r2SCAN+rVV10 predicts that the reaction HfCl4 → HfCl3* + Cl* at a full inhibitor layer of acetylacetone (enol) (bound by Hacac → C5H7O2* + ½ H2; 2.5 per nm²), less one molecule per cell, on bare Ru(0001) (1.57 nm² cell) has a net Bader charge of the reacting Hf atom at the TS of 2.25 e and a net Bader charge of the reacting Cl atom at the TS of -0.56 e.
r²SCAN gives the coherent twin boundary on (111) in GaSb (gallium antimonide) (F-43m, #216) (rotation twin, +2% biaxial in-plane strain (tension positive), recurring with a period of 35 Å) (remark: not checked against measurements) a theoretical energy gap E_g of the pristine crystal (no fault) of 0.183 eV.